{"compound": "(100) A15 Nb3Au surface", "system": "terminated by Nb over Nb2Au and, on the other side, terminated by Nb2Au over Nb", "method": "DFT (r2SCAN)", "avg. surface energy γs [J/m²]": 2.34, "average isotropic surface stress (positive = tensile) [N/m]": 2.7}
{"compound": "Hg2Cd2ZnSe5", "space_group": "I-4m2", "system": "(001) surface, ending in half a plane of Hg over Se and Hg and, on the other side, ending in half a plane of Hg over Se and Cd", "method": "r2SCAN+rVV10", "avg. surface energy γs [J/m²]": 0.25, "average isotropic surface stress (positive = tensile) [N/m]": 0.3}
{"compound": "(10-10) GdAgGe surface", "space_group": "P-62m, no. 189", "system": "terminated by Ag over Ge and, on the other side, terminated by GdAgGe over Ag", "method": "DFT (r2SCAN)", "avg. surface energy γs [J/m²]": 1.37, "average isotropic surface stress (positive = tensile) [N/m]": 0.8}
{"compound": "YbNi2Ge2", "space_group": "I4/mmm", "system": "(101) surface, ending in Yb over Ni and, on the other side, ending in Ni over Ge", "method": "DFT (r2SCAN)", "avg. surface energy γs [J/m²]": 1.48, "average isotropic surface stress (positive = tensile) [N/m]": 0.5}
{"compound": "(101) Sc2Mg2CuAgAu2 surface", "space_group": "P-4m2, no. 115", "system": "terminated by CuAg over 2 Sc and, on the other side, terminated by 2 Mg over 2 Au", "method": "DFT (r2SCAN)", "avg. surface energy γs [J/m²]": 1.25, "average isotropic surface stress (positive = tensile) [N/m]": 0.6}
{"compound": "(001) Y2NiRu surface", "space_group": "P4/mmm, no. 123", "system": "terminated by Ni over Y and, on the other side, terminated by Y over Ru", "method": "DFT (r2SCAN)", "avg. surface energy γs [J/m²]": 1.58, "average isotropic surface stress (positive = tensile) [N/m]": -0.5}
{"compound": "Hg2GeSiAs4", "space_group": "I-4", "system": "(110) surface, ending in half a plane of As over HgGe and, on the other side, ending in half a plane of As over As and HgSi", "method": "r2SCAN+rVV10", "avg. surface energy γs [J/m²]": 0.79, "average isotropic surface stress (positive = tensile) [N/m]": 0.7}
{"compound": "Sr3O2(AsO4)", "space_group": "Cmc21, no. 36", "system": "(010) face, terminated by 2 O over O, As and 2 Sr and, on the other side, terminated by 2 O over O, As and 3 Sr", "method": "DFT (r2SCAN)", "avg. surface energy γs [J/m²]": 0.83, "average isotropic surface stress (positive = tensile) [N/m]": -0.5}
{"compound": "(01-12) Ca4RuO6 surface", "space_group": "R-3c, no. 167", "system": "terminated by a half-occupied layer of Ca over O", "method": "DFT (r2SCAN)", "remark": "The ionisation energy lies outside the usual range, so it may be wrong", "avg. surface energy γs [J/m²]": 1.42, "empty surface state depth below EC [eV]": 0.35, "average isotropic surface stress (positive = tensile) [N/m]": 1.4}
{"compound": "umangite (Cu3Se2)", "system": "(110) face, terminated by a half-occupied layer of Cu over Se and, on the other side, terminated by a half-occupied layer of Cu over Cu2Se2", "method": "DFT (r2SCAN)", "avg. surface energy γs [J/m²]": 0.55, "average isotropic surface stress (positive = tensile) [N/m]": 1.1}
{"compound": "La3Rh4Sn13", "space_group": "Pm-3n", "system": "(111) surface, ending in 3 Sn over La3Rh4 and, on the other side, ending in 3 Sn over Sn", "method": "DFT (r2SCAN)", "avg. surface energy γs [J/m²]": 0.96, "average isotropic surface stress (positive = tensile) [N/m]": 0.6}
{"compound": "B2 PdAl", "space_group": "Pm-3m", "system": "(111) surface, ending in Pd over Al and, on the other side, ending in Al over Pd", "method": "DFT (r2SCAN)", "avg. surface energy γs [J/m²]": 1.63, "average isotropic surface stress (positive = tensile) [N/m]": 2.3}
{"compound": "(100) FeCo2Ge2 surface", "space_group": "Pmma, no. 51", "system": "terminated by Co (out of FeCo) over CoGe2 and, on the other side, terminated by Fe (out of FeCo) over CoGe2", "method": "DFT (r2SCAN)", "avg. surface energy γs [J/m²]": 1.87, "average isotropic surface stress (positive = tensile) [N/m]": -0.1}
{"compound": "(10-10) ThAuSi surface", "space_group": "P-6m2, no. 187", "system": "terminated by Au over Si and, on the other side, terminated by Th over Si", "method": "DFT (r2SCAN)", "avg. surface energy γs [J/m²]": 1.65, "average isotropic surface stress (positive = tensile) [N/m]": 0.2}
{"compound": "Mn3CrS6", "space_group": "R-3", "system": "(0001) surface, ending in 3 S over Mn and, on the other side, ending in Cr over 3 S", "method": "DFT (r2SCAN)", "avg. surface energy γs [J/m²]": 0.65, "average isotropic surface stress (positive = tensile) [N/m]": 0.4}
{"compound": "Ca2Rh4ZnGa3", "space_group": "P-4m2", "system": "(001) surface, ending in Ga over 2 Rh and, on the other side, ending in Ca over Rh", "method": "DFT (r2SCAN)", "avg. surface energy γs [J/m²]": 1.36, "average isotropic surface stress (positive = tensile) [N/m]": 0.9}